{"compound": "Sc5RhPd4", "space_group": "P4/mmm", "method": "PBEsol", "DOS near EF (about ±0.2 eV) [states/eV per atom]": 0.632}
{"compound": "AgHgAl2O4", "space_group": "P-6m2", "system": "lattice fixed to that of AgAuAl2O4", "method": "HSE06", "DOS near EF (about ±0.2 eV) [states/eV per atom]": 0.181}
{"compound": "YFe2S6", "space_group": "P-31m", "method": "optB88-vdW+U+SOC", "DOS near EF (about ±0.2 eV) [states/eV per atom]": 0.673, "maximum site-projected spin moment [Bohr magnetons]": 3.072, "maximum absolute site-resolved orbital moment m_orb [Bohr magnetons]": 0.168}
{"compound": "AgSn", "space_group": "Pm-3m", "method": "LDA", "DOS near EF (about ±0.2 eV) [states/eV per atom]": 0.351, "average band velocity magnitude at EF [10⁵ m/s]": 12.23}